DFT results

A7 antimony (+2% equibiaxial strain in (0001), other strain components zero) was studied in GGA-PBEsol, where its mean distance to the nearest neighbour equals 2.952 Å, its shortest distance from Sb to its first shell of neighbours equals 2.952 Å and its longest distance from Sb to its first shell of neighbours equals 2.952 Å.
Within r²SCAN, ReC2 (P63/mmc) (on the lattice of ReB2) is found to have a mean distance to the nearest neighbour of 1.985 Å and a mean distance from the C site to its 3 nearest neighbours of 1.868 Å.